DFT results

Q: What does r²SCAN give for a Ga atom (neighbours O at 1.82, 1.83 and 1.86 Å; H at 1.60 Å; nearest metal Ga at 3.13 Å; 1.6 Å from the defect) at an O vacancy with one H 2.1 Å away (charge -1; as H on metal; the missing O was bonded to 3 Ga; the metals nearest to the vacant site are Ga at 1.7 Å, In at 1.7 Å, Ga at 2.7 Å, Ga at 3.3 Å and Ga at 3.4 Å) in In-Ga-O in the amorphous phase (In:Ga at. ratio 1:1) (remark: not checked against measurements; a learned potential made the glass; metals trap two of the electrons, and in HSE06 such forms are almost never as stable as charge +1; includes a lasting rearrangement of the glass; without the cell's charged background, about 0.2 eV higher per unit of positive charge; with the core hole its sign may differ)?
A: The initial-state Ga 1s binding-energy shift (relative to its element's mean in the defect-free film) is -0.16 eV and the initial-state Ga 1s binding-energy shift (relative to the same atom without the defect) is -0.07 eV.